Crystal	Functional	Remark	Vacancy-mediated migration barrier of substitutional Ru on Rh sites along [1-20], as an Ru–vacancy pair [eV]	Activation energy for migration of the Ru interstitial or interstitialcy along [001] [eV]	Activation energy for migration of the Ru interstitial or interstitialcy along [1-20] [eV]
Ru diffusion along the Σ5 (210)[001] symmetric tilt grain boundary in fcc Rh	PBEsol	the same calculation in r2SCAN missed its lab check	1.55	1.02	1.26